Simulation summary

InGaZnO₄ in a low-density amorphous state at 4.75 g/cm³, O atom (bonded to 1 In, 1 Ga and 1 Zn; 3.56 Å from the defect) at interstitial H (charge +1; as a hydroxyl; nearest metals In at 2.7 Å, In at 2.8 Å, Zn at 2.9 Å, In at 3.2 Å and In at 3.6 Å) by LAK on r²SCAN geometries (remark: such values missed their lab check; a learned potential made the glass; includes a lasting rearrangement of the glass) => ¹⁷O quadrupolar coupling constant C_Q 4.73 MHz